Calculated properties

At the GGA-PBEsol level, BeCd3Se3Te [R3m] (remark: doubtful) shows a hole mass (harmonic mean over directions) of 0.281 m_e.
According to r2SCAN+D3(BJ)-ATM, BeK3P2Rb [R3m] (remark: doubtful) has a hole mass (harmonic mean over directions) of 3.025 m_e.
At the GGA-PBEsol level, BrHN2Sr4 [R-3m] (remark: doubtful) shows a hole mass (harmonic mean over directions) of 2.865 m_e.
According to GGA-PBEsol, AlInSeTe3Zn [P1] has a hole mass (harmonic mean over directions) of 0.258 m_e, a shear modulus (Hill average) of 18.54 GPa, a Young's modulus (Hill average) of 46.86 GPa, a Poisson's ratio (Hill average) of 0.264 and a longitudinal speed of sound in a polycrystal of 3.288 km/s.
At the GGA-PBEsol level, Cd5S4Te [I-4] shows a hole mass (harmonic mean over directions) of 0.242 m_e, a shear modulus (Hill average) of 16.72 GPa, a Young's modulus (Hill average) of 45.64 GPa, an elastic constant C11 of 74.39 GPa and an elastic constant C12 of 44.42 GPa.
At the r2SCAN+rVV10 level, AlPSSi [P3m1] shows a hole mass (harmonic mean over directions) of 0.554 m_e.
According to r²SCAN, BiKNa2O4 [I-42m] has a hole mass (harmonic mean over directions) of 1.576 m_e.
According to rVV10, AsBrS [P-1] has a hole mass (harmonic mean over directions) of 1.008 m_e.